Compound  Space group  Case  Method  Remark  Result
cubic YSn$_{3}$  -  -  r2SCAN meta-GGA  doubtful  DOS within ~0.2 eV of E$_{F}$ 0.466 states/eV per atom
triiron carbide (Fe$_{3}$C)  R$\bar{3}$c, No. 167  parallel magnetic moments  AM05  -  DOS within ~0.2 eV of E$_{F}$ 0.845 states/eV per atom; degree of spin polarisation around E$_{F}$ -42.28 %; maximum atom-resolved spin moment 1.579 Bohr magnetons
MgInB$_{4}$  P6/mmm, No. 191  -  r²SCAN+D3(BJ)  -  DOS within ~0.2 eV of E$_{F}$ 0.149 states/eV per atom
MnPtNiGa  F$\bar{4}$3m, No. 216  under 4 GPa  DFT-LDA  -  DOS within ~0.2 eV of E$_{F}$ 0.630 states/eV per atom; mean magnitude of the group velocity on the Fermi surface 4.488 10⁵ m/s; degree of spin polarisation around E$_{F}$ -28.29 %; maximum atom-resolved spin moment 3.281 Bohr magnetons
Sn$_{3}$SiC  Ima2, No. 46  -  DFT-LDA  -  DOS within ~0.2 eV of E$_{F}$ 0.346 states/eV per atom
ZrCu3S4  P-43m  -  r2SCAN meta-GGA  -  DOS within ~0.2 eV of E$_{F}$ 1.047 states/eV per atom; Voigt–Reuss–Hill shear modulus 17.09 GPa; Young's modulus (Voigt–Reuss–Hill average) 43.78 GPa; C$_{11}$ 78.15 GPa; C$_{12}$ 10.87 GPa; C$_{44}$ 10.47 GPa
Nb$_{2}$MoO$_{6}$  P$\bar{3}$1m, No. 162  -  r2SCAN meta-GGA  -  DOS within ~0.2 eV of E$_{F}$ 0.703 states/eV per atom
SnSi$_{4}$C$_{3}$Ge$_{2}$  Imm2, No. 44  -0.5% (100) biaxial strain  rev-vdW-DF2  -  DOS within ~0.2 eV of E$_{F}$ 0.175 states/eV per atom; total energy per atom referenced to zero strain 0.335 meV atom⁻¹; average in-plane normal stress (+ tensile, − compressive) -0.639 GPa
NbMoAlC  P$\bar{3}$m1, No. 164  -  DFT (PBEsol)  -  DOS within ~0.2 eV of E$_{F}$ 0.383 states/eV per atom; Voigt–Reuss–Hill shear modulus 125.8 GPa; Young's modulus (Voigt–Reuss–Hill average) 311.4 GPa; C$_{11}$ 347.2 GPa; C$_{12}$ 103.6 GPa; C$_{13}$ 138.2 GPa
UCoP2  I4/mmm  -  HSE06 hybrid DFT  -  DOS within ~0.2 eV of E$_{F}$ 0.444 states/eV per atom; degree of spin polarisation around E$_{F}$ -9.36 %; maximum atom-resolved spin moment 1.456 Bohr magnetons
GeSi$_{7}$C$_{2}$  R3m, No. 160  -1.5% (11$\bar{2}$0) biaxial strain  vdW-DF3-opt2  -  DOS within ~0.2 eV of E$_{F}$ 0.086 states/eV per atom
Sr$_{2}$CoPd$_{3}$Al$_{4}$  P$\bar{4}$m2, No. 115  -  MS-PBEl  -  DOS within ~0.2 eV of E$_{F}$ 0.552 states/eV per atom; degree of spin polarisation around E$_{F}$ -3.46 %; maximum atom-resolved spin moment 1.167 Bohr magnetons
PbHgSi2P4  I-4  -  r2SCAN meta-GGA  -  DOS within ~0.2 eV of E$_{F}$ 0.151 states/eV per atom
Ta$_{5}$Mn$_{4}$Ni  P4/mmm, No. 123  +1% (001) biaxial strain  optB86b-vdW  -  DOS within ~0.2 eV of E$_{F}$ 0.621 states/eV per atom
Ta$_{2}$Cu$_{2}$C  R$\bar{3}$m, No. 166  -  DFT-LDA  -  DOS within ~0.2 eV of E$_{F}$ 0.354 states/eV per atom
FeCo$_{6}$Pd  Pmm2, No. 25  -  HSE06 hybrid DFT  -  DOS within ~0.2 eV of E$_{F}$ 0.265 states/eV per atom; degree of spin polarisation around E$_{F}$ -21.17 %; maximum atom-resolved spin moment 3.289 Bohr magnetons